Computed values

With DFT (PBEsol), we obtain for Ag substituting for In in ZrIn6 [Fm-3m] (1 in 24) an energy of substitution of -0.35 eV.